Calculations on CoHf2NiSi4 (Pm) with DFT-PBEsol yield a computed E_gap of 0.00 eV.

With hybrid DFT (HSE06), we obtain for Ag4SiO4 (P42/n) a computed E_gap of 1.99 eV.

With HISS, we obtain for the (10-10) surface of MnSn (P6/mmm) (t_film = 7.7 Å) a computed E_gap of 0.00 eV.

With AM05, we obtain for AlTa2W5 (Pm) a computed E_gap of 0.00 eV.

With hybrid DFT (HSE06), we obtain for AgSbTe (C2/m) (remark: doubtful: it relaxed to a cell whose proportions differ from the given one's by over 8%) a computed E_gap of 0.22 eV.

With hybrid DFT (HSE06), we obtain for the (110) surface of AuNb2V (P4/mmm) (t_film = 11.4 Å) a computed E_gap of 0.00 eV.

With HISS, we obtain for the (10-10) surface of In2AlAs3 (P63mc) (3.6 Å film) a computed E_gap of 2.57 eV.

With HSE12s, we obtain for AgCaLaTe3 (P21/m) a computed E_gap of 1.14 eV.

With HISS, we obtain for the (001) surface of PdSbZr (Pnma) (t_film = 15.8 Å) a computed E_gap of 0.00 eV.

With hybrid DFT (HSE06), we obtain for a (001) film of Y4Ga2N (about 15 Å thick (on the ordered crystal's own axes)) a computed E_gap of 0.00 eV.

With r²SCAN+D3(BJ)-ATM, we obtain for the (001) surface of FO3PSr (P21/c) (t_film = 3.4 Å) a computed E_gap of 5.52 eV.

Calculations on Au2CuPd2 (C2/m) with DFT (r2SCAN) yield a computed E_gap of 0.00 eV.

Calculations on V5Ni (Cmmm) with PBEsol+DMFT yield a computed E_gap of 0.00 eV.

With SOGGA, we obtain for the (001) surface of In2Se (Cmcm) (t_film = 15.0 Å) a computed E_gap of 0.00 eV.

Calculations on CoNa2O4Sr (I-4) with hybrid DFT (HSE06) yield a computed E_gap of 2.39 eV.

With r²SCAN+D3(BJ), we obtain for the (010) surface of HfSnO4 (P2/c) (11.5 Å film) a computed E_gap of 3.43 eV.

Calculations on PdTi5 (Cmmm) with hybrid DFT (HSE06) yield a computed E_gap of 0.00 eV.

With hybrid DFT (HSE06), we obtain for the (010) surface of Ag4PdSn (C2/m) (t_film = 6.4 Å) a computed E_gap of 0.00 eV.

Calculations on AgAuAl2 (P-1) with hybrid DFT (HSE06) yield a computed E_gap of 0.00 eV.

With hybrid DFT (HSE06), we obtain for ordered Hg0.2Zn0.4Cd0.4S0.2Te0.8 (C2) a computed E_gap of 1.44 eV.

Calculations on Pb2S2SnTe (P-3m1) with DFT-PBEsol yield a computed E_gap of 0.00 eV.

Calculations on S4ScY4 (I4/m) with TASK yield a computed E_gap of 0.00 eV.

With DFT (r2SCAN), we obtain for SeZn (P42/mnm) a computed E_gap of 2.00 eV. Experimentally, SeZn (cubic, F-43m) has a band gap of 2.67 eV (300 K).

Calculations on Cu3Au-type HfIr3 with hybrid DFT (HSE06) yield a computed E_gap of 0.00 eV.

With DFT (r2SCAN), we obtain for Al4AsBiNSb (Pm) (remark: doubtful: the cells may differ in a second way, such as a distortion that only some of them made, so their differences needn't come from the stated change) a computed E_gap of 0.00 eV.

With hybrid DFT (HSE06), we obtain for the (100) surface of CoFe7 (I4/mmm) (t_film = 9.9 Å) a computed E_gap of 0.00 eV.

Calculations on the (001) surface of Y2Pt (Pnma) (17.4 Å film) with hybrid DFT (HSE06) yield a computed E_gap of 0.00 eV.

With r²SCAN+D4, we obtain for the (100) surface of AgBa2O6Sb (I4/m) (t_film = 11.2 Å) a computed E_gap of 0.39 eV.

With hybrid DFT (HSE06), we obtain for the (101) surface of Ti6CBi2 (I4/mmm) (19.4 Å film) a computed E_gap of 0.00 eV.

With HSE06+D3(BJ), we obtain for an atomically thin sheet of NdTe3 (Cmcm) (1-layer) a computed E_gap of 0.00 eV.

Calculations on the (010) surface of AlBIn2Sb4 (Cm) (t_film = 4.3 Å) with hybrid DFT (HSE06) yield a computed E_gap of 1.66 eV.

Calculations on Hf2S4SeTaTe (Cm) with optB88-vdW yield a computed E_gap of 0.00 eV.